DFT results

## gold (Fm-3m), titanium diffusion by exchange with a vacancy, substituting for Au, as a complex with a vacant Au site
optB86b-vdW on r2SCAN geometries results
remark: the same calculation in r2SCAN missed its lab check on differences between solutes; sensitive to the numerical settings; a moment differs between the k-meshes
diffusion activation energy at the equilibrium vacancy concentration: 1.81 eV
Q at fixed vacancy concentration: 1.19 eV

## iridium monosilicide (Pnma), tungsten diffusion by exchange with a vacancy, Ir-site species + V_Ir pair, cell setting b < a < c, chemical-potential range cut off by elemental precipitation or spontaneous vacancies, stability against other compounds not imposed
optB86b-vdW on r2SCAN geometries results
remark: the same calculation in r2SCAN missed its lab check; a lower path may be missing; diffusion in real samples may be far faster
Q with thermal equilibrium vacancies (Ir-rich limit): 4.68 eV
Q with thermal equilibrium vacancies (Si-rich limit): 3.38 eV

## hafnium nitride (Fm-3m), zirconium diffusion by exchange with a vacancy, Hf-substitutional, in a pair with V_Hf, rich limits at Δμ_i = 0 or zero vacancy formation energy, whichever is reached first, without other compounds
optB86b-vdW on r2SCAN geometries results
remark: the same calculation in r2SCAN missed its lab check; diffusion in real samples may be far faster
Q with thermal equilibrium vacancies (Hf-rich limit): 6.43 eV
Q with thermal equilibrium vacancies (N-rich limit): 4.78 eV

## nickel monoaluminide (Pm-3m), rhenium diffusion by exchange with a vacancy, Al-substitutional, in a pair with V_Al, rich limits at Δμ_i = 0 or zero vacancy formation energy, whichever is reached first, without other compounds
PBEsol on r2SCAN geometries results
remark: the same calculation in r2SCAN missed its lab check; an upper bound; diffusion in real samples may be far faster
Q with thermal equilibrium vacancies (Ni-rich limit): 2.87 eV
Q with thermal equilibrium vacancies (Al-rich limit): 3.99 eV

## rhodium silicide (Pnma), zinc diffusion by exchange with a vacancy, Si-site species + V_Si pair, cell setting b < a < c, chemical-potential range cut off by elemental precipitation or spontaneous vacancies, stability against other compounds not imposed
optB86b-vdW on r2SCAN geometries results
remark: the same calculation in r2SCAN missed its lab check; diffusion in real samples may be far faster
Q with thermal equilibrium vacancies (Rh-rich limit): 2.11 eV
Q with thermal equilibrium vacancies (Si-rich limit): 3.68 eV

## ScAl (Pm-3m), rhenium diffusion by exchange with a vacancy, Al-substitutional, in a pair with V_Al, rich limits at Δμ_i = 0 or zero vacancy formation energy, whichever is reached first, without other compounds
PBEsol on r2SCAN geometries results
remark: the same calculation in r2SCAN missed its lab check; diffusion in real samples may be far faster
Q with thermal equilibrium vacancies (Sc-rich limit): 3.50 eV
Q with thermal equilibrium vacancies (Al-rich limit): 4.44 eV

## Cu (Fm-3m), Cd migration by the vacancy mechanism, on Cu's site, paired with a vacancy of Cu
optB86b-vdW on r2SCAN geometries results
remark: the same calculation in r2SCAN missed its lab check on differences between solutes
diffusion activation energy at the equilibrium vacancy concentration: 1.64 eV
Q at fixed vacancy concentration: 0.50 eV

## tungsten carbide (P-6m2), germanium diffusion by exchange with a vacancy, W-substitutional, in a pair with V_W, rich limits at Δμ_i = 0 or zero vacancy formation energy, whichever is reached first, without other compounds
PBEsol on r2SCAN geometries results
remark: the same calculation in r2SCAN missed its lab check; diffusion in real samples may be far faster
Q with thermal equilibrium vacancies (W-rich limit): 9.60 eV
Q with thermal equilibrium vacancies (C-rich limit): 9.11 eV